Calculated properties

Calculations on Mo substituting for Nb in wolframite-type ScNbO4 (P2/c) (1 in 4) with r2SCAN+rVV10 (remark: doubtful: it includes the strain energy of another functional's geometry) yield a substitution energy of 3.42 eV.
With PET-OMat-S (machine-learned potential), we obtain for Ru1 Sc2 Zn4 (P4/nmm) an elastic tensor component C44 of 45.78 GPa, a Poisson's ratio (Voigt–Reuss–Hill average) of 0.278, a longitudinal wave velocity of the polycrystalline aggregate of 5.045 km s⁻¹, a v_t (polycrystal) of 2.798 km s⁻¹ and a θ_D from elastic constants of 364.2 K.
With v2-sregTM, we obtain for substitutional Ba on the Cs site (BaCs) (next to 6 H) in Br1 Cs3 H2 (P-3m1) (1/12 substitution) (remark: doubtful) a total magnetization of the cell of 0.007 Bohr magnetons and a max. atomic spin moment m_s of 0.000 Bohr magnetons.
Calculations on NaAgF4 (Fmmm) with HSE yield a calculated largest spacing between adjacent energy levels near the Fermi level of 4.307 eV and a calculated energy gap between occupied and unoccupied states of 3.214 eV.